At the DFT (PBEsol) level, SrAgAu4 intermetallic (space group Cmmm) shows a DOS near EF (about ±0.4 eV) of 0.339 states/eV per atom and a ΔH_mix relative to SrAg5 (P6/mmm) and SrAu5 (P6/mmm) of -25.92 meV per atom.